First-principles data

| crystal | system | method | result |
|---|---|---|---|
| gaseous ZrOCl⁻ | singlet, anion of: chlorooxozirconium | ωB97X-D3(BJ) | zirconium–oxygen distance 1.751 Å; zirconium–chlorine distance 2.440 Å; ∠Cl–Zr–O 113 degrees |
| solute ZrF₃-OZr(OH)₃ in liquid H2O | reactant state, dash marks the bond to be attacked | B3LYP-D4/C-PCM | Zr–O distance to the leaving group 1.915 Å |
| gaseous Zr(OMe)⁺ | triplet, cation of: methoxozirconium | ωB97X-D3(BJ) | zirconium–oxygen distance 1.816 Å |
| second saddle point on the path by which Cl⁻ cleaves the Zr–O bond of the ZrO₂ model compound Zr(OH)₃-OZr(OH)₃ in water | 3 further explicit waters, etchant at 1 mol/L, a path on which the metal first binds the new group; at this point: Zr-O breaks | B3LYP-D4/C-PCM | Zr–O distance to the leaving group 3.152 Å; imaginary frequency magnitude 81 cm⁻¹ |
| the gas-phase protolysis ZrF4 + CH3OH → Zr(CH3O)F3 + HF | - | ωB97X-D3(BJ) | interatomic distance R(Zr-O) of the newly created bond in the first product 1.89 Å; Zr–O Mayer bond order in the first product (new bond) 0.96; Hirshfeld atomic charge of zirconium in product 1 0.99 e; H-F distance (new bond, second product) 0.93 Å; Mayer bond order (MBO) of the newly formed H–F bond in the second product 0.97 |
| solute Zr(OH)₃-OZr(OH)₃ in liquid H2O | reactant state, dash marks the bond to be attacked | B3LYP-D4/C-PCM | Zr–O distance to the leaving group 1.965 Å |
| third transition state in the aqueous cleavage of the Zr-O bond of Zr(OH)3-OSi(OH)3 (a cluster model of a silicate of Zr) by F⁻ | 3 further explicit waters, etchant at 1 mol/L, a path on which the metal first binds the new group; at this point: Zr-O breaks | B3LYP-D4/C-PCM | Zr–O distance to the leaving group 3.442 Å; imaginary frequency magnitude 46 cm⁻¹ |
| gaseous Zr(OtBu)⁺ | triplet, cation of: (tert-butoxo)zirconium | ωB97X-D3(BJ) | zirconium–oxygen distance 1.807 Å |